r²SCAN+rVV10 run on unsupported 2-cation-layer Hf0.5Zr0.5O2 (001) slab cleaved from the tetragonal P42/nmc phase, indices based on a 3.6 × 3.6 × 5.2 Å unit cell, Hf and Zr ordered on alternate planes, no adsorbates, symmetry fixed (remark: not checked against measurements; keeps its phase only while its symmetry is held) finished: mean bond length of O bound to 2 cations (at the surface) = 2.01 Å, mean Bader charge of O bound to 2 cations (at the surface) = -1.27 e, mean bond length of O bound to 3 cations (at the surface) = 2.12 Å, mean Bader charge of O bound to 3 cations (at the surface) = -1.32 e